Task: estimate the DD-RSH-CAM result for Pb_C in diamond (carbon).
Answer: nearest-neighbour Pb–C distance, charge state +1 1.91 Å, magnitude of the Pb displacement from its lattice site for defect charge +1 0.02 Å, nearest-neighbour Pb–C distance, charge state 0 1.91 Å and magnitude of the Pb displacement from its lattice site for defect charge 0 0.00 Å